Calculations on the gas-phase dissociative ionization e⁻ + GeMe3(OiPr) → GeMe3 + OiPr⁺ (rearranged) + 2 e⁻ with PBE0-D3(BJ)//ωB97X-D3(BJ) (remark: not checked against measurements) yield a thermochemical threshold energy at 0 K of 9.52 eV.